trigonal VBr2 (No. 164) by PET-OMat-S+D3(BJ) (machine-learned potential) (remark: not the ground state) → G_Hill 17.60 GPa, Young's modulus (Voigt–Reuss–Hill average) 43.28 GPa, stiffness matrix element C11 75.46 GPa, stiffness matrix element C12 18.31 GPa, stiffness matrix element C13 10.55 GPa, stiffness matrix element C33 32.61 GPa
monoclinic InGaAlN3 (No. 8) by PW91 → calculated E_g 1.19 eV